DFT results

tetragonal CaMgV₂P₄ (space group No. 123) | DFT (PBE) | average volume per atom 17.3 Å3/atom
tetragonal PtCuGa₂ (space group No. 123) | DFT (PBEsol) | min. optical phonon freq. at Γ (imag. as negative) 72.27 cm^-1